Simulation summary

hafnium tantalum boride (Hf2TaB6) (space group P6/mmm), (0001) face, sites: 2 | the study of adsorption in the RPA (on RPBE's orbitals and structures) | energy of on-top CO relative to the most favourable alternative site in the random-phase approximation: 0.67 eV
calcium platinum arsenide (CaPt5As) (space group P4/mmm), (001) face | the study of adsorption in the RPA (on RPBE's orbitals and structures) | energy of on-top CO relative to the most favourable alternative site in the random-phase approximation: 0.76 eV | RPA site energy difference for adsorbed H (atop minus most favorable other site): 0.07 eV
Ta5Si3N(10-10) slab (space group P63/mcm) | the study of adsorption in the RPA (on RPBE's orbitals and structures) | energy of on-top CO relative to the most favourable alternative site in the random-phase approximation: 0.52 eV
Pd2GaSb (space group P21/c), (100) surface | the study of adsorption in the RPA (on RPBE's orbitals and structures) | energy of on-top CO relative to the most favourable alternative site in the random-phase approximation: -0.29 eV